Calculated properties

ScAl₂N₃ (space group Imm2) | DFT-LDA (remark: doubtful: it includes the strain energy of another functional's geometry) | ΔHf: -1.68 eV/atom
FeB (space group Pnma), on the lattice of VB | GGA-PBEsol | minimum optical phonon frequency ω_min at the Γ point (imaginary modes negative): 108.9 cm⁻¹